Simulation summary

[r²SCAN] PtV₂Si₂ [P4/mbm], Mo incorporated on the vanadium sublattice, 1 in 12: DOS near EF (about ±0.4 eV) = 0.693 states/eV per atom
[r2SCAN+rVV10] Pd₅ScSi [P4/mmm]: DOS near EF (about ±0.4 eV) = 0.192 states/eV per atom
[HSEsol] V [Im-3m], Mg substituting for V, 1 in 32: DOS near EF (about ±0.4 eV) = 1.114 states/eV per atom
[SCAN+rVV10] HfTa2Si2 [P4/mbm], neutral Hf vacancy, 30-atom cell: DOS near EF (about ±0.4 eV) = 0.339 states/eV per atom